Compound & Space group & Method & Result \\
\hline
SrMgAmRuO$_6$ & No. 7 & HSE06 & calculated direct gap E$_g$^dir 1.58 eV \\
Ca$_2$NbIr$_3$ & No. 194 & r²SCAN & interband ε$_2$ at 3 eV 17; interband ε$_2$ at 5 eV 8.0 \\
ZnS$_2$O$_6$·6H$_2$O & No. 2 & r2SCAN+rVV10 & main component V$_{zz}$ of the EFG tensor at Zn -1.00 ×10²¹ V/m²; asymmetry parameter η of the Zn EFG tensor 0.43; Zn NQCC (absolute value) 2.96 MHz; highest Zn NQR frequency 0.859 MHz; main component V$_{zz}$ of the EFG tensor at S -0.64 ×10²¹ V/m²; asymmetry parameter η of the S EFG tensor 0.34 \\
BiCrO3 & C2/c & r2SCAN+U & incompressibility 140 GPa \\